Formula & Symmetry & Case & Theory & Remark & log10 of the vacancy concentration per host atom required to trap 50% of the Ar at 100 °C & log10 of the vacancy concentration per host atom required to trap 50% of the Ar at 400 °C & log10 of the vacancy concentration per host atom required to trap 50% of the Ar at 800 °C \\
\hline
rhodium metal & Fm-3m & Ar trapped at a vacancy & r²SCAN+rVV10 on rescaled r²SCAN geometries & not checked against measurements; the small cell strains the interstitial, raising its energy & -101.0 & -56.3 & -35.6 \\
ruthenium aluminide & Pm-3m & Ar trapped at a vacancy of Ru & r²SCAN+rVV10 on rescaled r²SCAN geometries & not checked against measurements; the small cell strains the interstitial, raising its energy & -82.1 & -45.5 & -28.5 \\
scandium trialuminide & Pm-3m & Ar trapped at a vacancy of Sc & r²SCAN+rVV10 on rescaled r²SCAN geometries & not checked against measurements; the small cell strains the interstitial, raising its energy & -53.8 & -29.5 & -18.2 \\